Simulation summary

cubic BiPd6Y12 in Im-3, #204
functional: DFT-r2SCAN
⟨V_Bader⟩(Y): 21.4 Å³
⟨V_Bader⟩(Pd): 32.1 Å³
⟨V_Bader⟩(Bi): 49.0 Å³

Sr4Hf3O10 in I4/mmm
functional: DFT-r2SCAN
⟨V_Bader⟩(Sr): 17.4 Å³
⟨V_Bader⟩(Hf): 9.5 Å³
⟨V_Bader⟩(O): 14.8 Å³